First-principles data

Calculations on the (010) face of In₅Hf₆Sb in Cmmm (19.8 Å film) with r2SCAN+SOC yield a calculated electronic band gap of 0.00 eV.
With BLYP, we obtain for Cr substituting for Cu in CuI2O6 in P21 (1 in 4) (remark: doubtful: the moment doesn't fit the electron count, so bands are partly filled on this k-mesh) a calculated widest DOS gap near the Fermi level E_F of 1.031 eV and a calculated ε(lowest unoccupied) − ε(highest occupied) of 0.000 eV.
With MACE-MPA-0 (machine-learned potential), we obtain for a neutral Cu-on-Pd antisite defect (Cu_Pd) in Cu₃NiPd₄ in P4/mmm (32-atom cell, from the pure elements) a formation energy E_f of 0.14 eV.
Calculations on PtTiSTe₃ in P3m1 with DFT-r2SCAN yield a DOS near E_F (about ±0.4 eV) of 0.525 states/eV per atom, a DOS spin polarization near E_F of 28.78 % and a largest atomic spin magnetic moment of 0.221 μB.
Calculations on substitutional Pt on the Si site (Pt_Si) in cubic CaSiO₃ perovskite in Pm3̄m (1 in 8) with optB88-vdW yield a calculated widest DOS gap near the Fermi level E_F of 2.305 eV and a calculated ε(lowest unoccupied) − ε(highest occupied) of 2.305 eV.
Calculations on Ag₆P₂Te₇S in Pm with DFT-HSE06 yield a mixing enthalpy with respect to Pmn21 Ag₃PS₄ and Pmn21 Ag₃PTe₄ of 8.286 meV/atom.
With vdW-DF2, we obtain for the (110) face of Ti₃GeC in Cmcm (9.1 Å film) (remark: doubtful: it includes the strain energy of another functional's geometry) a surface energy γ of 2.01 J/m^2.
With DFT-HSE06, we obtain for the (110) surface of RhPt2Zn3 in P4/mmm (10.7 Å film) (remark: doubtful) a DOS near E_F (about ±0.2 eV) of 0.303 states/eV per atom.